| Crystal | Symmetry | Case | Functional | Work function [eV] | experiment |
|---|---|---|---|---|---|
| Pd4Cu3(101) | C2/m | - | DFT-r2SCAN | 4.9 | - |
| cobalt distannide (CoSn2) | I4/mcm | (332) slab | DFT-r2SCAN | 4.4 | - |
| Nb4GaC3(10-12) | P6_3/mmc | - | DFT-r2SCAN | 3.5 | - |
| cubic nickel diphosphide(111) | Pa-3 | spin polarisation off | DFT-r2SCAN | 5.1 | - |
| ThCr2Si2-type ScCo2Si2(105) | - | spin polarisation off | DFT-r2SCAN | 4.2 | - |
| NiTi3S6(11-23) | R-3 | - | DFT-r2SCAN | 5.1 | - |
| Hf2TaB6 | P6/mmm | (11-26) surface | DFT-r2SCAN | 4.1 | - |
| alpha-Zr | P63/mmc | (10-11) surface | DFT-r2SCAN | 3.8 | Zr (P63/mmc): work function = 3.93 eV (mean of literature values) |
| PdIn6Sn2(010) | Amm2 | - | r2SCAN+rVV10 | 4.2 | - |
| Sc2OsPd | Fm-3m | (331) surface | r2SCAN+rVV10 | 3.9 | - |
| Heusler Co2FeGe(110) | Fm-3m | - | DFT-r2SCAN | 4.7 | - |
| ScCu2 | I4/mmm | (112) surface | DFT-r2SCAN | 3.0 | - |
| VRh4Pt4(411) | I4/mmm | - | DFT-r2SCAN | 5.0 | - |
| TiNbC2(10-14) | R-3m | - | DFT-r2SCAN | 3.8 | - |
| Hf3O(11-26) | R-3c | - | DFT-r2SCAN | 3.4 | - |
| La3IrSn(101) | Pnma | - | DFT-r2SCAN | 2.5 | - |
| AgSbTe(201) | Pnma | - | DFT-r2SCAN | 4.5 | - |
| FeCo3Al2(102) | P4/mmm | - | DFT-r2SCAN | 4.4 | - |
| MgHf2N3 | Immm | (001) surface | DFT-r2SCAN | 1.9 | - |
| AgAsSe(011) | Pnma | - | DFT-r2SCAN | 5.3 | - |
| Sc6SbSe4(001) | Cmcm | - | DFT-PBEsol | 2.6 | - |
| NaCl-type lanthanum monoxide(100) | - | - | DFT-r2SCAN | 2.5 | - |
| YSc2S4(010) | Cmmm | - | DFT-r2SCAN | 3.7 | - |
| CuV2Te4(101) | C2/m | - | DFT-r2SCAN | 5.2 | - |
| LiTi2S4 | C2/m | (40-1) surface | r2SCAN+rVV10 | 5.3 | - |
| Ti2MoIr(221) | Fm-3m | - | DFT-r2SCAN | 3.9 | - |
| Zr3Ir(210) | I-42m | - | DFT-r2SCAN | 3.7 | - |
| pentatitanium trisilicide (Ti5Si3) | P6_3/mcm | (10-11) slab | DFT-r2SCAN | 3.5 | Ti5Si3 (P63/mcm): work function = 3.71 eV |
| Sc2SiSe(001) | I4_1/amd | - | r2SCAN+rVV10 | 4.2 | - |
| HoIr3Ge7(10-10) | R-3c | - | r2SCAN+rVV10 | 4.6 | - |
| ZrTi2N | Cmmm | (021) surface | DFT-r2SCAN | 3.4 | - |
| Sm3Ga2Sn3(310) | Cmcm | - | DFT-r2SCAN | 3.9 | - |